Simulation summary

Task: estimate the HSE result for tetragonal AlNbTiW in P4mm (P = 2.5 GPa).
Answer: density of states within about 0.2 eV of the Fermi energy 0.379 states/eV per atom and Fermi velocity averaged over the Fermi surface 3.073 10⁵ m/s

Q: What does r²SCAN give for tetragonal CoSiSr in P4/nmm (remark: without LO-TO splitting)?
A: The highest phonon wavenumber at q = 0 (without LO–TO splitting) is 398 1/cm.

Q: What does DFT-LDA give for Na2ZnHfSeS3 in Cm?
A: The directionally averaged hole effective mass (harmonic mean) is 1.324 m_0.

Task: estimate the PBEsol+D3(BJ) result for K2NiF4-type Ca2O4Si in I4/mmm (uniaxial strain ε = +0.8% along [110]).
Answer: ⟨ε∞⟩ 3.796 and orientationally averaged refractive index in the long-wavelength limit 1.948
Experimentally, unstrained Ca2O4Si (β (larnite), P21/c) has a refractive index of 1.715 (at 589 nm).

Task: estimate the HSE result for triclinic Ca4Cd in P-1.
Answer: volume 38.0 Å3/atom

Task: estimate the PBEsol+DMFT result for AgNi3AuSn in R3m.
Answer: maximum long-time d-shell magnetic moment in the paramagnetic phase 0.294 μB, largest instantaneous d-shell magnetic moment 1.003 μB and quasiparticle mass enhancement 2.004

Task: estimate the r²SCAN result for elpasolite AgBiCl6Cs2 (biaxial ε∥ = -0.8%, (001) plane).
Answer: ⟨ε∞⟩ 3.813, orientationally averaged refractive index in the long-wavelength limit 1.953 and linear birefringence (e-ray index minus o-ray index) -0.019

Task: estimate the PET-OMat-S (machine-learned potential) result for orthorhombic HfNb2P4W in Pmm2.
Answer: bulk modulus B0 180 GPa